## pristine cobalt (0001) substrate, surface Co atom (bonded to 9 Co, and to F of the adsorbate; level with the adsorbate-free surface's top heavy atom; one of 6 alike) beside reacted NF3 (split into N (on Co) and 3 × F (on Co)), coverage 1.19 per nm²
RPBE ΔSCF on r2SCAN+rVV10 geometries results
remark: its lab check passed, but had no case like this; other products may be lower; about the mean of a spin-split line
Co 2p3/2 core-level shift with respect to the substrate line: -0.16 eV

## the gas-phase dissociative ionization e⁻ + Sn(O)Me → SnO + CH3⁺ + 2 e⁻
PBE0-D3(BJ)//ωB97X-D3(BJ) results
remark: not checked against measurements
minimum energy thermochemically required for the reaction at 0 K: 10.72 eV

## polar orthorhombic (Pca21) ZrO2 with Mg on 3.12% of the cation sites and compensating vacancies on 1.56% of the O sites, (111) film at +3% biaxial strain, one quasi-random Zr31MgO63 cell, single domain, axis 1 the long one and 3 along the polarization as counted from fluorite
DFT (LDA) results
remark: not checked against measurements; the polar phase is strongly distorted
piezoelectric stress coefficient e$_{33}$: -0.96 C/m2
piezoelectric stress coefficient e$_{31}$: -0.35 C/m2
piezoelectric stress coefficient e$_{32}$: -1.77 C/m2
piezoelectric stress coefficient e$_{15}$: -0.03 C/m2
piezoelectric stress coefficient e$_{24}$: 1.15 C/m2

## bare α-Al$_2$O$_3$ (0001) substrate, C atom (bonded to 3 H and Si; C-Si 1.86 Å) of intact adsorbed SiMe3(OMe), coverage 0.73 per nm²
r2SCAN+rVV10 results
remark: at best metastable, as a reacted form is lower
bond distance R(C–H): 1.09 angstrom
vertical offset Δz from the highest non-H atom of the pre-adsorption surface: 5.0 angstrom

## vapor-phase Ni(PF$_3$)$_4$ splitting into neutral Ni(PF$_3$)$_3$ and PF$_3$ fragments
ωB97M-V//ωB97X-D3(BJ) results
remark: not checked against measurements
bond dissociation energy at 0 K: 1.45 eV

## low-density a-InGaZnO$_4$ (ρ = 5.24 g/cm³), O atom (neighbours Ga at 1.89 Å (which has 4 O), In at 2.25 Å (5 O), In at 2.29 Å (5 O), In at 2.36 Å (5 O); 2.66 Å from the defect) at an O vacancy (charge +2; the missing O was bonded to 1 In, 1 Ga and 1 Zn; nearest metals In at 2.2 Å, Zn at 2.7 Å, Ga at 2.8 Å, Zn at 3.0 Å and Zn at 3.2 Å)
LAK ΔSCF on r2SCAN geometries results
remark: not checked against measurements; a learned potential made the glass; without the cell's charged background, about 0.2 eV higher per unit of positive charge
ΔBE(O 1s) relative to the O mean in the defect-free film: 0.41 eV

## isolated Ca⁰–Nb⁰ atom pair, lowest electronic state found, positive if the Nb end is positive
scalar-relativistic r2SCAN results
dipole moment with the atoms 2 Å apart: -2.87 D
dipole moment with the atoms 2.2 Å apart: -1.00 D
dipole moment with the atoms 2.4 Å apart: -0.09 D

## dissociation of adsorbed Ti(NH$_2$)Cl$_3$ into adsorbed Ti(NH$_2$)Cl$_2$ and Cl on the N/Ti-terminated TiN(100) surface
RPBE//rev-vdW-DF2 results
remark: this method puts whole depositions too far uphill
reaction energy for separately adsorbed reactants and products: 0.80 eV

## alpha-GaN, As$_{\mathrm{N}}$–B$_{\mathrm{Ga}}$ complex, charge 0
DFT (r2SCAN) results
remark: such values missed their lab check, which had only other elements
initial-state Ga 2p BE shift vs. the perfect crystal (avg. of 2 atoms, 2.8 Å from defect center): 0.04 eV
Ga 2p E$_B$(defective) − E$_B$(pristine) in the initial-state picture for an atom 2.9 Å from the defect centre: 0.03 eV
Ga 2p E$_B$(defective) − E$_B$(pristine) in the initial-state picture for an atom 3.0 Å from the defect centre: 0.26 eV
initial-state Ga 2p BE shift vs. the perfect crystal (avg. of 4 atoms, 3.2 Å from defect center): 0.16 eV
initial-state Ga 2p BE shift vs. the perfect crystal (avg. of 2 atoms, 3.6 Å from defect center): 0.03 eV
initial-state Ga 2p BE shift vs. the perfect crystal (avg. of 2 atoms, 3.8 Å from defect center): -0.01 eV

## gaseous C2H3Cl, name: chloroethylene
ωB97M-V//ωB97X-D3(BJ) results
remark: the ion is at best metastable
C-centred 2p character of the orbital holding the additional electron in the fragmented anion: 79 %
H-centred 1s character of the orbital holding the additional electron in the fragmented anion: 11 %
C-centred 2s character of the orbital holding the additional electron in the fragmented anion: 7 %
⟨r²⟩^(1/2) of the extra electron's orbital in the dissociated anion: 1.3 angstrom

## Si$_2$CN$_4$ (Aea2, no. 41), Sb$_{\mathrm{Si}}$ center
DD-RSH-CAM results
remark: the carriers may be the host's own; a charge may not be stable; this method missed its lab check
ε(2-/1-) − E$_v$: 6.36 eV
E$_c$ − ε(2-/1-): 1.11 eV

## the reaction CH3NCCH2* + O* → CH3NCCH* + OH* on Ru(10-11)
harmonic transition-state theory on rev-vdW-DF2 results
remark: this method missed its lab check on barriers
log10 k$_{fwd}$ (s⁻¹ per site, unit coverages) at 200 °C: -1.5
log10 k$_{fwd}$ (s⁻¹ per site, unit coverages) at 300 °C: 1.1
log10 k$_{fwd}$ (s⁻¹ per site, unit coverages) at 400 °C: 2.9
log10 k$_b$ (s⁻¹ per site, unit coverages) at 300 °C: 2.6

## amorphous In-Ga-Zn oxide (In:Ga:Zn = 1:3:2), In atom (bonded to 5 O at 2.05 to 2.32 Å), defect-free, quenched sample 7
LAK on r2SCAN geometries results
remark: such values missed their lab check, which had only other elements; a learned potential made the glass
QCC C_Q for In-115: -346 MHz

## polar o-HfO$_2$ co-doped on the cation sublattice with In (6.25%) and Ta (6.25%), stress-free, one quasi-random Hf28In2Ta2O64 cell, uniform polarization reversal through the tetragonal structure
DFT (LDA) results
remark: the same calculation in r2SCAN+rVV10 missed its lab check; real films switch at far lower fields
intrinsic switching field from the maximum slope of the energy path, forward: 17.7 MV/cm
backward intrinsic coercive field (maximum-slope estimate from the switching path): 18.0 MV/cm

## MnP-type NiSi (Pnma), Mo migration by the vacancy mechanism, path: the lowest for long-range travel along one line, on Ni's site, paired with a vacancy of Ni
DFT-PBEsol results
remark: a rival form or path lies close; not checked against measurements
migration barrier at a hydrostatic volumetric strain of -1.5%: 2.629 eV
migration barrier at a hydrostatic volumetric strain of +1.5%: 2.309 eV
hopping barrier for (001) biaxial strain of -2%: 2.332 eV
hopping barrier for (001) biaxial strain of +2%: 2.390 eV
E$_m$ under [100] uniaxial stress at -1% strain: 2.445 eV
E$_m$ under [100] uniaxial stress at +1% strain: 2.480 eV

## bare Cu(111), inhibitor layer of pivalic acid (bound by tBuCOOH → C5H9O2* + ½ H2), 1.48 nm² cell, 0.7 molecules per nm²
r2SCAN+rVV10 results
work function Φ: 4.63 eV

## transfer of one oxygen atom from adsorbed MoO(acac) to the Mo(111) surface to leave adsorbed Mo(acac), acac: acetylacetonate
rev-vdW-DF2 results
breaking Mo-O bond distance at the TS: 3.58 angstrom
imaginary frequency of the transition state (magnitude, rigid slab): 100 cm-1
net Bader charge of the adsorbate at the transition state: -1.89 e
ZPE correction to E$_a$,fwd: -0.05 eV

## otherwise H-covered 4H-SiC(11-20), reaction CH3* → CH3(g) (desorption of a radical) at a surface Si atom, a neighbouring C bears H, 1.07 nm² cell
r2SCAN+rVV10 results
length of the Si-C bond before it breaks: 1.88 Å

## Ru_Al substitutional defect at the coincidence-site interface of RuAl(110) and cubic (3C) SiC(111) with Si termination, one antisite atom per 1.64 nm², matched at 13:20 surface cells, rotated by 16.1°, SiC strained by 0.8% and -1.3%
RPBE results
remark: the same calculation in r2SCAN missed its lab check; an idealized interface, with no sites tried inside the SiC
Rice–Wang ΔW$_{sep}$ per antisite atom, antisite on the RuAl fracture surface (negative = embrittling): 0.64 eV

## an isolated pair of neutral O and Se atoms, lowest electronic state found, head-on collision, by centre-of-mass energy
scalar-relativistic Hartree-Fock results
remark: not checked against measurements
internuclear separation at closest approach for E = 1000 eV: 0.4098 angstrom
internuclear separation at closest approach for E = 3000 eV: 0.2639 angstrom

## the aqueous reaction CH3C(O)OOH + H14Si9 (SMILES [SiH2]1[SiH]2[SiH2][SiH]3[SiH2][SiH]1[SiH2][SiH]3[SiH2]2) → CH3COOH + H14OSi9 (SMILES O1[SiH2][SiH]2[SiH2][SiH]3[SiH2][SiH]1[SiH]([SiH2]2)[SiH2]3), undissociated molecules at 1 mol/L in pure water, no explicit solvent
r2SCAN-D4/SMD//B3LYP-D4 results
remark: checked against only a few measurements
G(products) − G(reactants) at 25 °C: -455.5 kJ mol⁻¹

## amorphous Si$_3$N$_4$ surface with 4.3 NH$_2$ nm⁻² and 4.3 NH nm⁻², reaction N-H* + MoCp2H2 → N-MoH(C5H5)2* + H2 (MoCp2H2 = bis(cyclopentadienyl)dihydridomolybdenum) at a full inhibitor layer of acetylacetone (enol) (bound by Hacac + NH2* → C5H7O2* + NH3; 3.4 per nm²), less one molecule per cell,, 1.16 nm² cell, gas at 10 Pa
transition-state theory on r2SCAN+rVV10 results
remark: not checked against measurements; a spectator ligand has slipped on or left its metal; an unconfirmed saddle; its edge-sharing tetrahedra may be unusually reactive; one patch of a glass that a learned potential made; the separated products may be too high; the slab has a lower form; with estimated vibrations
log10(net TOF / s⁻¹) at 150 °C, without competing reactions: -32.7
log10(net TOF / s⁻¹) at 250 °C, without competing reactions: -26.8
log10(net TOF / s⁻¹) at 350 °C, without competing reactions: -22.7

## amorphous In-Zn mixed oxide with a molar In-to-Zn ratio of 1:3, In atom (with a share of the trapped electrons; neighbours O at 2.11, 2.12, 2.16, 2.36 and 2.44 Å; nearest metal In at 2.79 Å; 4.25 Å from the defect) at interstitial H (charge -1; as a hydroxyl; nearest metals Zn at 2.4 Å, Zn at 2.5 Å, Zn at 2.6 Å, Zn at 2.6 Å and Zn at 2.7 Å)
LAK ΔSCF on r2SCAN geometries results
remark: not checked against measurements; a learned potential made the glass; it may ionize in a larger cell; metals trap two of the electrons, and in HSE06 such forms are almost never as stable as charge +1; without the cell's charged background, about 0.2 eV higher per unit of positive charge
ΔBE(In 3d) relative to the In mean in the defect-free film: -0.52 eV

## free-standing (111)-cut slab of Pbca TiO$_2$ (brookite) containing 2 layers of metal atoms, indexed on a 9.2 × 5.4 × 5.1 Å cell, bare
one-shot HSE06 on r2SCAN+rVV10 orbitals and geometries results
remark: this method missed its lab check; the k-mesh can miss a band edge
ionisation energy from the bulk band edge (face with the higher vacuum level): 8.09 eV
IP (bulk VBM, lower-vacuum-level side): 7.98 eV

## wz-AlN:Ca,Zr with 25% Ca and 25% Zr as percentages of all cation sites, stress-free, one quasi-random Al24Ca12Zr12N48 cell, single domain
DFT-PBEsol results
remark: the same calculation in r2SCAN+rVV10 missed its lab check
piezoelectric modulus d$_{33}$: 52.9 pm/V
piezoelectric modulus d$_{31}$: -17.7 pm/V
piezoelectric modulus d$_{15}$: -4.1 pm/V
clamped-film piezoelectric coefficient d33,f along c: 23.91 pm/V

## adsorbed layer of N atoms on W(110), 1.14 nm² cell
r2SCAN+rVV10//rev-vdW-DF2 results
remark: the surface itself rearranges
integral formation energy per adsorbate at 14.9 nm⁻², referred to gaseous N$_2$: -1.37 eV
integral formation energy per adsorbate at 15.8 nm⁻², referred to gaseous N$_2$: -1.21 eV

## bare diamond(100), with symmetric dimers (2×1), surface C atom (bonded to 3 C; level with the surface's top heavy atom; one of 16 alike)
HSE06 ΔSCF on r2SCAN+rVV10 geometries results
remark: less sure, as electrons probably drifted into a level that the hole pulls down
C 1s XPS binding energy on the vacuum scale with single-line experimental calibration: 289.89 eV
C 1s core-level shift with respect to the substrate line: -1.11 eV

## C$_2$H$_4$* on Si-terminated C54-TiSi$_2$(111)
rev-vdW-DF2 results
shortest C–Si bond length between adsorbate and surface: 1.97 angstrom
shortest C–Ti bond length between adsorbate and surface: 2.41 angstrom
longest C-H bond length in the adsorbate: 1.11 angstrom
C–C bond distance in the adsorbate: 1.52 angstrom

## the gas-phase dissociation Co(CO) → Co + CO
ωB97M-V//ωB97X-D3(BJ) results
remark: not checked against measurements; spin-contaminated
bond dissociation energy at 0 K: 1.00 eV

## Ni (Fm$\bar{3}$m, no. 225), Cd impurity on the (111) surface, unreconstructed, with the B step (close-packed, with a triangular microfacet), on the vicinal (332) surface with terraces 11.3 Å wide, one Cd per 7.3 Å of step, with Cd in place of a top-layer Ni atom in the terrace's middle
DFT-PBEsol results
height h above the ideal (unrelaxed) terrace: 0.70 angstrom
minimum Cd-Ni distance: 2.59 angstrom

## a-HfO$_2$ surface (6.7 OH·nm⁻²) in the final state of MoF$_6$ → MoF$_5$* + F* (whose relaxed geometry includes transfer of one O from the surface to Mo), reaction MoOF5* + H2 → MoHF5(OH)*, 1.19 nm² cell, gas at 10 Pa
transition-state theory on optB88-vdW//r2SCAN+rVV10 results
remark: not checked against measurements; one patch of a glass that a learned potential made; the precursor's own reaction is doubtful; with estimated vibrations
lg(k/s⁻¹) for the reaction starting from the adsorbed state, 250 °C: -8.1

## the gas-phase dissociation BaH2 → BaH + H
r2SCAN-D4//ωB97X-D3(BJ) results
remark: not checked against measurements
bond dissociation energy at 0 K: 2.41 eV